Formula; Symmetry; System; Theory; Remark; Result
monoclinic Ba3In2As3P; C2, monoclinic; at a pressure of 1 GPa; PBEsol; -; theoretical lowest direct band-gap energy E_dir 0.871 eV
rhombohedral TiW2Nb3C3; R3, rhombohedral; -; MACE-MPA-0 (machine-learned potential); -; E_form -0.44 eV atom⁻¹
orthorhombic HgMgSe2; Pmc21, orthorhombic; ε_biax = +3.6% in the (001) plane; r2SCAN; -; "strain energy 17.68 meV/atom; mean biaxial stress (tension positive) 2.734 GPa"
rhombohedral Ga2PbBr6; R3, rhombohedral; (0001) in-plane biaxial strain of -4.5%, no out-of-plane cell relaxation; rVV10; -; theoretical energy band gap 2.28 eV
rhombohedral Rb3Ag3Sb2; R-3m, rhombohedral; -; PBEsol; -; Debye temperature from elastic constants 136.5 K
Pb5SnS5Se; P3m1; +1.2% biaxial strain in the (0001) plane; r2SCAN; without LO-TO splitting; maximum zone-center phonon frequency (no LO-TO splitting) 231 1/cm
Na2NiO2; P-3m1; -; PBEsol+SOC; -; "highest spin moment of any atom 0.983 μ_B; largest absolute orbital contribution to an atom's magnetic moment 0.083 μ_B"
rhombohedral Ga2AlB2P5; R3m, rhombohedral; in the Ga2AlB2As5 lattice; r2SCAN; -; lowest q = 0 optical phonon frequency ν_opt (minus sign if imaginary) 68.91 1/cm